Computed values

We ran r²SCAN+U on tetragonal V5Mn6Mg9O20 [I-4m2, #119] and found that its volume is 10 Å3/atom.